Calculated properties

With r2SCAN with half a core hole, we obtain for an O atom (neighbours Ga at 1.93 Å (which has 5 O), Zn at 2.09 Å (4 O), Zn at 2.09 Å (4 O), In at 2.17 Å (6 O)) in underdense amorphous InGaZnO4 of density 4.75 g/cm³ (defect-free, quenched sample 7, 1 eV broadening, energy scale calibrated to ZnO's measured peak) (remark: not checked against measurements; a learned potential made the glass) a peak cross-section of the O K-edge absorption (1st of 2 peaks) of 1.23 Mb and a peak cross-section of the O K-edge absorption (2nd of 2 peaks) of 0.85 Mb.

With LAK with a full core hole on r2SCAN geometries, we obtain for an O atom (of a hydroxyl; neighbours Ga at 1.88 Å (which has 5 O), Zn at 1.90 Å (4 O); H at 0.989 Å; 0.99 Å from the defect) at interstitial H (charge +1; as a hydroxyl; nearest metals Ga at 2.4 Å, Zn at 2.5 Å, Zn at 2.6 Å, Ga at 2.7 Å and Ga at 3.0 Å) in amorphous Ga-Zn-O with Ga:Zn = 2:1 (1 eV broadening, energy scale calibrated to ZnO's measured peak) (remark: not checked against measurements; a learned potential made the glass; includes a lasting rearrangement of the glass) a peak cross-section of the O K-edge absorption (1st of 2 peaks) of 1.28 Mb and a peak cross-section of the O K-edge absorption (2nd of 2 peaks) of 0.77 Mb.